Simulation summary

WMo$_2$N$_3$ in P$\bar{6}$m2, -1% biaxial strain parallel to (11$\bar{2}$0) by DFT (PBEsol) -> density of states within about 0.4 eV of the Fermi level 0.440 states/eV per atom, energy relative to the unstrained cell 5.149 meV/atom, mean in-plane stress, positive in tension -8.342 GPa
AgAl$_3$ in C2/m, -1.6% biaxial strain parallel to (001) by EAM (force field) -> energy relative to the unstrained cell 3.893 meV/atom, mean in-plane stress, positive in tension -2.383 GPa
Pb4SSe2Te in Pm by DFT (PBE) -> volume 37.6 Å³/atom
In$_3$GaS$_4$, atomically thin sheet, lattice fixed to that of In$_3$GaSe$_4$ by DFT (PBEsol) -> calculated band gap 1.19 eV